Calculated properties

## Sn8Au2Pd3Ag (Pm, no. 6)
HSE06 results
formation energy from the elements: -0.31 eV per atom

## SnGaPt2Mg4 (P-6m2, no. 187)
LAK results
remark: doubtful: it includes the strain energy of another functional's geometry
formation energy from the elements: -0.61 eV per atom

## Ti2HfSi3 (C2/c, no. 15)
MS-PBEl results
remark: doubtful: it includes the strain energy of another functional's geometry
formation energy from the elements: -0.71 eV per atom

## Cu7Au3 (C2/m, no. 12)
PET-OMAD-S (machine-learned potential) results
formation energy from the elements: -0.04 eV per atom

## Sn3Zn4S3Se4 (R3m)
vdW-DF-cx results
remark: doubtful: it includes the strain energy of another functional's geometry
formation energy from the elements: -0.48 eV per atom

## GaCr (P213, no. 198)
MACE-MPA-0 (machine-learned potential) results
remark: not the ground state
formation energy from the elements: 0.08 eV per atom

## Ni3Pt4Ru (I4/mmm, no. 139)
r2SCAN results
formation energy from the elements: -0.05 eV per atom

## ordered YSc0.5In0.5N2 (I-4m2, no. 119)
GAM results
remark: doubtful: it includes the strain energy of another functional's geometry
formation energy from the elements: -0.65 eV per atom

## Sc3S4 (Cmmm)
SCAN results
remark: doubtful: it includes the strain energy of another functional's geometry
formation energy from the elements: -2.27 eV per atom

## SnAg2CaS4 (I222, no. 23)
r2SCAN results
formation energy from the elements: -0.81 eV per atom

## AuCd5 (P21/m)
PET-OMAD-S (machine-learned potential) results
remark: doubtful: it relaxed to a cell whose proportions differ from the given one's by over 8%
formation energy from the elements: -0.07 eV per atom

## SnTa4C2Se (P-6m2, no. 187)
rMS-RPBEl results
formation energy from the elements: -0.44 eV per atom

## LiNi3C (Pm-3m)
RPA@PBEsol results
remark: doubtful: it includes the strain energy of another functional's geometry
formation energy from the elements: 0.00 eV per atom

## HgLi2GeS3Se (Cm, no. 8)
r2SCAN results
formation energy from the elements: -0.85 eV per atom

## SnSe2 (tin diselenide) (P63/mmc, no. 194)
r2SCAN+rVV10 results
remark: doubtful: it includes the strain energy of another functional's geometry
formation energy from the elements: -0.18 eV per atom
experiment: SnSe2 (P-3m1): formation enthalpy = -121.34 kJ/mol

## Sn2Fe5Si (Cmmm, no. 65)
r2SCAN results
remark: not the ground state; doubtful: it includes the strain energy of another functional's geometry
formation energy from the elements: 0.35 eV per atom